Calculated properties

With r2SCAN+rVV10//rev-vdW-DF2, we obtain for the reaction CH3OH* → CH3O* + H* on Rh(211) precovered with 1.7 hfac per nm² (1.78 nm² cell, hfac: hexafluoroacetylacetonate) (remark: the same calculation in rev-vdW-DF2 missed its lab check on clean surfaces' barriers; the layer has a lower arrangement that the search missed; the search may have missed a lower arrangement of the layer; any barrier to entering the layer is left out; the slab's lower magnetic state isn't used) an energy of the transition state relative to the gas-phase reactant of -0.28 eV.